Computed values

Formula & Symmetry & System & Functional & Remark & Result \\
\hline
Ga$_2$HgS$_4$ & Ama2, no. 40 & +2.4% biaxial strain in the (001) plane & r2SCAN meta-GGA & - & elastic strain energy 3.341 meV/atom; average in-plane normal stress (+ tensile, − compressive) 0.991 GPa \\
Ti2CN & Cmmm & +4.5% shear strain between [100] and [010] & GFN1-xTB (tight binding) & - & elastic strain energy 7.096 meV/atom; shear stress τ 5.310 GPa \\
K2PtBr4 & P4/mmm & +2.4% biaxial strain in the (001) plane & DFT (PBE) & - & elastic strain energy 2.797 meV/atom; average in-plane normal stress (+ tensile, − compressive) 0.530 GPa \\
Ga3Te2Se & - & sheet, +3% biaxial strain in its plane & DFT-LDA & - & elastic strain energy 12.94 meV/atom; mean normal membrane stress (tension positive) 1.733 N/m \\
PbBaOS & R3m, no. 160 & +2% uniaxial strain along [0001], other dimensions held & MACE-MPA-0 (machine-learned potential) & - & elastic strain energy 1.856 meV/atom; uniaxial tensile stress (negative in compression) 1.152 GPa \\
hexagonal WSi2 & P6222 & +1% biaxial strain in the (11-20) plane & r2SCAN meta-GGA & - & elastic strain energy 4.374 meV/atom; average in-plane normal stress (+ tensile, − compressive) 5.202 GPa \\
HfZr$_5$CN$_5$ & P3m1, no. 156 & +1.5% uniaxial strain along [1-100] & PET-OMat-S (machine-learned potential) & - & elastic strain energy 2.708 meV/atom; uniaxial tensile stress (negative in compression) 4.716 GPa \\
ZnLiSb & P4/nmm, no. 129 & +0.5% biaxial strain in the (100) plane & DFT (PBE) & - & elastic strain energy -0.017 meV/atom \\
Sn$_4$CdS$_5$ & I4/mmm, no. 139 & +1.5% biaxial strain in the (001) plane, other dimensions held & MACE-MPA-0 (machine-learned potential) & - & elastic strain energy 3.461 meV/atom; average in-plane normal stress (+ tensile, − compressive) 1.379 GPa \\
NaC & I4$_1$/acd, no. 142 & +1.5% biaxial strain in the (001) plane & PET-OMAD-S (machine-learned potential) & - & elastic strain energy 1.562 meV/atom; average in-plane normal stress (+ tensile, − compressive) 0.941 GPa \\
HfSi$_2$O$_6$ & C222, no. 21 & -2.4% biaxial strain in the (100) plane, other dimensions held & WC & - & elastic strain energy 12.82 meV/atom; average in-plane normal stress (+ tensile, − compressive) -5.097 GPa \\
Al$_2$Sc$_3$N$_5$ & C2/m, no. 12 & +1.5% uniaxial strain along [100] & DFT (PBEsol) & - & elastic strain energy 2.943 meV/atom; uniaxial tensile stress (negative in compression) 6.435 GPa \\
Mo$_2$S$_3$Se & P3m1, no. 156 & -1% uniaxial strain along [1-100] & GFN1-xTB (tight binding) & doubtful: it relaxed to a cell whose proportions differ from the given one's by over 8% & elastic strain energy 0.775 meV/atom; uniaxial tensile stress (negative in compression) -1.358 GPa \\
InYF$_6$ & P4/mmm, no. 123 & -1.5% biaxial strain in the (110) plane & PET-MAD-S 1.6 (machine-learned potential) & - & elastic strain energy 3.782 meV/atom; average in-plane normal stress (+ tensile, − compressive) -2.160 GPa \\
Sn$_2$Sb$_2$Se$_5$ & Cm, no. 8 & -3% uniaxial strain along [100], other dimensions held & SevenNet-0 (machine-learned potential) & - & elastic strain energy 3.394 meV/atom; uniaxial tensile stress (negative in compression) -1.303 GPa \\
W$_3$HfC$_2$ & P6$_3$/mmc, no. 194 & -2% biaxial strain in the (0001) plane & PET-OMAD-S (machine-learned potential) & - & elastic strain energy 10.35 meV/atom; average in-plane normal stress (+ tensile, − compressive) -6.351 GPa \\
TiSiO$_4$ & P2, no. 3 & -1.6% uniaxial strain along [010] & SevenNet-l3i5+D3(BJ) (machine-learned potential) & - & elastic strain energy 0.387 meV/atom; uniaxial tensile stress (negative in compression) -0.530 GPa \\
WO$_3$ & P$\bar{4}$2$_1$m, no. 113 & -1.2% biaxial strain in the (001) plane & PET-OMAD-S (machine-learned potential) & - & elastic strain energy 3.435 meV/atom; average in-plane normal stress (+ tensile, − compressive) -3.504 GPa \\
Sn3GeO8 & Immm & +1% biaxial strain in the (100) plane & rigid-ion Morse (force field) & - & elastic strain energy 2.972 meV/atom; average in-plane normal stress (+ tensile, − compressive) 4.149 GPa \\
hexagonal MnTe & - & +1% uniaxial strain along [1-100], other dimensions held & MACE-MPA-0 (machine-learned potential) & - & elastic strain energy 0.498 meV/atom; uniaxial tensile stress (negative in compression) 0.667 GPa \\
CdI2-type MgI$_2$ & - & +1.6% biaxial strain in the (0001) plane, other dimensions held & r²SCAN+rVV10 & - & elastic strain energy 3.321 meV/atom; average in-plane normal stress (+ tensile, − compressive) 0.971 GPa \\
Ga$_8$As$_7$P & P3m1, no. 156 & -2.4% biaxial strain in the (0001) plane, other dimensions held & DFT (PBEsol) & - & elastic strain energy 15.45 meV/atom; average in-plane normal stress (+ tensile, − compressive) -4.879 GPa \\
ilmenite-type SnMnO$_3$ & R$\bar{3}$, no. 148 & -3% biaxial strain in the (0001) plane & rigid-ion Morse (force field) & - & elastic strain energy 21.81 meV/atom; average in-plane normal stress (+ tensile, − compressive) -9.930 GPa \\
sillimanite (Al$_2$SiO$_5$) & - & +2% uniaxial strain along [001] & DFT (PBEsol) & - & elastic strain energy 2.787 meV/atom; uniaxial tensile stress (negative in compression) 4.518 GPa \\